Simulation summary

We ran DFT (r2SCAN) on Pd8AuSb2 (space group C2/m) and found that its volume-normalized absorption cross section of a small nanosphere in water (400–700 nm) is 19 μm²/μm³ and its volume-normalized absorption cross section of a small nanosphere in water (700–1350 nm) is 5.2 μm²/μm³. When IrSi₃P₃ (space group P2₁) is calculated with DFT (r2SCAN), the modulus of elasticity in shear is 99.9 GPa, the elastic modulus is 244 GPa, the Poisson's coefficient ν is 0.22, the density is 5.26 g/cm3, the bulk modulus under hydrostatic loading is 144 GPa and the universal anisotropic index is 0.30. We ran DFT (r2SCAN) on Pd2Pt2Au3 (space group C2/m) and found that its reflectivity for light of wavelength 450 nm is 59 %, its reflectivity for light of wavelength 550 nm is 65 %, its reflectivity for light of wavelength 633 nm is 68 % and its reflectivity for light of wavelength 650 nm is 69 %. When calcium platinum gallium arsenide (Ca₂Pt₄Ga₃As) (space group P4̄m2) is calculated with DFT (r2SCAN), the V/N is 19 Å3/atom. We ran r2SCAN+rVV10 on yttrium sulfide (Y₄S₃) (space group R3̄m) and found that its reflectivity for light of wavelength 450 nm is 45 %, its reflectivity for light of wavelength 550 nm is 70 %, its reflectivity for light of wavelength 633 nm is 68 % and its reflectivity for light of wavelength 650 nm is 69 %. When BiIn₂SbTe₄ (space group P2/m) is calculated with r2SCAN+rVV10, the Te 5s partial density of states at the Fermi level per eV per Te atom is 0.007 and the Te 5p partial density of states at the Fermi level per eV per Te atom is 0.016. When L10 NiCu (space group P4/mmm) is calculated with DFT (r2SCAN), the V/N is 11 Å3/atom. We ran DFT (r2SCAN) on the Pt-Cu-Au compound PtCu₅Au₂ (space group I4/mmm) and found that its interband imaginary permittivity ε″ at 3 eV is 8.7 and its interband imaginary permittivity ε″ at 5 eV is 5.4.